DFT results

| formula | functional | energy from the start [eV] |
|---|---|---|
| SiO2: α-quartz with 2 C, 1 N and 1 H added, and 2 Si removed, structure 092478 | PBEsol | -0.62 |
| BN: monolayer hexagonal BN with 1 C, 1 O and 1 H added, and 1 B and 2 N removed, structure 914904 | r2SCAN meta-GGA | -1.99 |